Relaxed structures from a DFT study of the reaction SiH3Cl* → SiH3* + Cl* on Si-terminated Mo3Si(110) precovered with 8.9 Cl per nm²

They can include metastable forms and reference structures, such as a clean host or a free molecule. Learned potentials proposed many of the starting structures, and made any amorphous part.

A slab (Cl12Mo48Si24), relaxed in rev-vdW-DF2 with the first 32 atoms held:
84
Lattice="11.9807 0 0 -3.9936 11.2955 0 0 0 25" pbc="T T F"
Si 5.99 0 6
Si 9.984 1.412 6
Si 1.997 2.824 6
Si 5.99 4.236 6
Si -1.997 5.648 6
Si 1.997 7.06 6
Si 5.99 8.472 6
Si -1.997 9.884 6
Mo 0.499 0.706 6.865
Mo 3.494 0.706 6.865
Mo -0.499 3.53 6.865
Mo 8.486 3.53 6.865
Mo 4.493 6.354 6.865
Mo 7.488 6.354 6.865
Mo 0.499 9.178 6.865
Mo 3.494 9.178 6.865
Mo 7.987 0.706 7.729
Mo 5.99 2.118 7.729
Mo 3.994 3.53 7.729
Mo 1.997 4.942 7.729
Mo 0 6.354 7.729
Mo -1.997 7.766 7.729
Mo 7.987 9.178 7.729
Mo 5.99 10.589 7.729
Mo 1.498 2.118 8.594
Mo 10.483 2.118 8.594
Mo 6.489 4.942 8.594
Mo 9.485 4.942 8.594
Mo 2.496 7.766 8.594
Mo 5.491 7.766 8.594
Mo -1.498 10.589 8.594
Mo 1.498 10.589 8.594
Si 3.991 1.415 9.444
Si 7.985 2.818 9.44
Si 0.035 4.272 9.408
Si 3.957 5.628 9.434
Si 7.99 7.084 9.43
Si 4.002 9.873 9.412
Si 7.975 11.29 9.405
Si 0.028 8.465 9.458
Mo 9.419 0.625 10.347
Mo 6.531 0.756 10.319
Mo 5.448 3.455 10.35
Mo -1.451 6.43 10.321
Mo -2.527 9.136 10.322
Mo 2.517 3.573 10.417
Mo 6.552 9.269 10.362
Mo 1.483 6.276 10.477
Mo 1.972 0.673 11.121
Mo -0.026 2.119 11.054
Mo 10.003 3.617 11.066
Mo 8.012 4.97 11.101
Mo 5.971 6.297 11.058
Mo 3.999 7.763 11.087
Mo 2.026 9.245 11.127
Mo 0.009 10.611 11.168
Mo 7.518 2.23 12.034
Mo 8.431 7.681 12.027
Mo -0.488 7.928 12.039
Mo 4.414 2.006 12.057
Mo 0.368 4.693 12.143
Mo 3.674 4.943 12.132
Mo 4.445 10.425 12.084
Mo 7.548 10.785 12.085
Si 9.985 1.602 12.619
Si 5.955 8.296 12.625
Si 6.021 0.06 12.844
Si 6.177 4.305 12.8
Si 9.935 5.709 12.819
Si 1.973 7.26 12.774
Si 1.679 2.483 12.922
Si -2.049 9.849 12.854
Cl 3.538 3.195 14.092
Cl 5.967 10.642 14.149
Cl 8.869 2.267 14.348
Cl 3.402 6.489 14.267
Cl 7.112 7.74 14.363
Cl 0.557 7.942 14.35
Cl 0.61 4.775 14.457
Cl 0.886 1.636 14.702
Cl 6.279 4.494 14.895
Cl 9.584 5.611 14.885
Cl -1.905 9.954 14.949
Cl 1.961 11.09 14.936
